Calculated properties

Calculations on Ir4SbAs3S4 in No. 146 with PET-OMat-S (machine-learned potential) yield a modulus of rigidity (Hill average) of 95.53 GPa, a Young's modulus (Voigt–Reuss–Hill average) of 236.1 GPa, a maximum phonon frequency at Γ (simulation cell) of 378.0 cm^-1, an IrSbS–IrAsS mixing energy (P213 endmembers as reference) of 21.60 meV/atom, a Voigt-Reuss-Hill Poisson ratio ν_VRH of 0.236 and a longitudinal sound velocity v_l (polycrystalline) of 5.268 km/s. Calculations on Hg2CdTe3(010) surface in No. 9 (6.9 Å film) with PBEsol+D3 yield an electron affinity of 3.84 eV. Calculations on SnTe3(100) surface in No. 129 (8.8 Å film) with PBEsol yield an avg. NN distance r_NN of 2.909 Å, a geometric slab thickness excluding atomic radii of 7.068 Å and a shortest interatomic distance d_min of 2.728 Å. Calculations on a neutral Ga vacancy in GaNbO4 in I41md (36-atom cell) with GW (G0W0 from r2SCAN) yield a calculated energy gap between occupied and unoccupied states of 1.346 eV.